Simulation summary

1. CaGa (Cmcm): PBE mean density of states in a window of roughly ±0.2 eV centred on E_F 0.476 states/eV per atom, mean Fermi velocity ⟨v_F⟩ 5.488 10⁵ m/s
2. Ga₄As₃Sb (P3m1), constrained to the Al₄As₃Sb lattice: LDA mean density of states in a window of roughly ±0.2 eV centred on E_F 0.029 states/eV per atom
3. fluorite-type LaH₂ (Fm-3m), ε_biax = -1.5% in the (001) plane, all other strains zero: WC mean density of states in a window of roughly ±0.2 eV centred on E_F 0.310 states/eV per atom, mean Fermi velocity ⟨v_F⟩ 5.175 10⁵ m/s
4. YGaPb (F-43m): PBEsol mean density of states in a window of roughly ±0.2 eV centred on E_F 0.738 states/eV per atom, mean Fermi velocity ⟨v_F⟩ 5.266 10⁵ m/s, second-order elastic constant C11 59.46 GPa, second-order elastic constant C12 44.04 GPa, second-order elastic constant C44 -13.75 GPa
5. Ag: revPBE (remark: doubtful) mean density of states in a window of roughly ±0.2 eV centred on E_F 0.273 states/eV per atom
6. Ag3Rh (P-6m2): LDA mean density of states in a window of roughly ±0.2 eV centred on E_F 0.727 states/eV per atom, mean Fermi velocity ⟨v_F⟩ 4.621 10⁵ m/s
7. AuPd₂In (P3m1): rVV10 mean density of states in a window of roughly ±0.2 eV centred on E_F 0.564 states/eV per atom, mean Fermi velocity ⟨v_F⟩ 5.079 10⁵ m/s
8. Ni3CdN (Pm-3m): PBE mean density of states in a window of roughly ±0.2 eV centred on E_F 0.633 states/eV per atom